DFT results

crystal	symmetry	theory	remark	result
Ag2ZnGa	I-4m2, #119	DFT (LDA)	-	DOS within ~0.2 eV of EF 0.305 states/eV per atom; mean Fermi velocity ⟨vF⟩ 9.162 10⁵ m/s
TaNbPd	P4/nmm, #129	DFT-r2SCAN	-	DOS within ~0.2 eV of EF 0.733 states/eV per atom; polarization-averaged intraband plasma energy 4.984 eV; ωp (basal plane) 5.482 eV; unscreened plasma frequency along c 3.797 eV; directionally averaged resistivity–mean free path product 10.10 10⁻¹⁶ Ω m²; ab-plane ρ × λ 8.279 10⁻¹⁶ Ω m²
Y2GaTe	R-3m, #166	DFT-PBEsol	-	cell volume per atom 26 Å3/atom
Sr4GeS5	I4, #79	TM	doubtful: the cell isn't fully relaxed	average electron effective mass 0.45 m0